DFT (PBEsol) predicts that monoclinic Pb6CdSnSe8 [P2/m, #10] (-1.5% [100] uniaxial strain, lateral dimensions fixed) has an energy relative to the unstrained cell of 1.869 meV/atom and a uniaxial stress, positive in tension of -1.370 GPa.